DFT results

According to r2SCAN meta-GGA, AlZn4Ag7 (C2/m, no. 12) has an elastic constant (C11) of 145 GPa, an elastic constant (C12) of 99.1 GPa, an elastic constant (C13) of 68.8 GPa, an elastic constant (C22) of 143 GPa, an elastic constant (C23) of 80.9 GPa and an elastic constant (C33) of 172 GPa.